Crystal  System  Method  Remark  Areal density of Zr(film)–Mo(electrode) contacts [per nm²]  Length of the shortest contact between zirconium in the film and molybdenum in the electrode [Å]  Mean interfacial bond length between film Zr and electrode Mo [Å]  Areal density of Hf(film)–Mo(electrode) contacts [per nm²]  Length of the shortest contact between hafnium in the film and molybdenum in the electrode [Å]  Mean interfacial bond length between film Hf and electrode Mo [Å]
ferroelectric Pca2_1 Hf0.5Zr0.5O2(001) film sandwiched between Mo(110) electrodes under short-circuit conditions  8 cation planes thick, ordered alloy, bcc Mo strained to fit the film, abrupt single-domain model, polarization counted from cubic fluorite, with 1/2 H added for each outermost cation at its top interface, polarized toward the top interface, at the interface that the polarization points toward  r2SCAN+rVV10  not checked against measurements  13.9  2.84  3.23  13.9  2.86  3.29